DFT results

crystal; symmetry; system; functional; result
zinc oxide; -; N_O-N_O associate, charge -1, spin 1/2, about Cs symmetry, nucleus: Zn with 1 N at 1.93 Å and 3 O at 2.00 to 2.01 Å, 1.93 Å from the atom with the most spin, mean of 2 alike; DD-PBE0 on HSE06 geometries; "quadrupole coupling eQVzz/h of ⁶⁷Zn -20.6 MHz; net spin on the atom (in its Voronoi cell) 0.003 electrons"
monoclinic IGZO; No. 10; Zn_Ga center, Ga and Zn ordered in rows, charge 0, spin 1/2, about Cs symmetry, nucleus: Zn with 4 O at 1.94 to 1.98 Å, part of the defect, 2.52 Å from the atom with the most spin; HSE06; "quadrupole coupling eQVzz/h of ⁶⁷Zn 6.60 MHz; field-gradient asymmetry η 0.26; net spin on the atom (in its Voronoi cell) 0.009 electrons; net s spin on the atom (in its PAW sphere) -0.005 electrons; net p spin on the atom (in its PAW sphere) -0.006 electrons; net d spin on the atom (in its PAW sphere) 0.021 electrons"